Computed values

[r2SCAN] additional Ar atom in a-MoN, in one cell, at the most stable site, with nearby atoms N 2.45, N 2.64, Mo 2.68, N 2.71, Mo 2.72, N 2.79, Mo 3.03, Mo 3.08, Mo 3.14, Mo 3.35, Mo 3.37, Mo 3.42 Å away (remark: a most stable site has a host atom moved to another place, and a lower one may have been missed; a learned potential made the glass): Ar Bader charge = -0.08 e, est. partial vol. of Ar = 23.2 Å3, max. host atom displacement (N moves most) = 2.04 angstrom